First-principles data

Calculations on AuInSe2 [#166] with optB88-vdW (remark: doubtful: it includes the strain energy of another functional's geometry) yield an energy of formation of -0.27 eV/atom.

Calculations on LiZnPO4 [#82] with HSE06 yield a calculated band gap of 6.19 eV.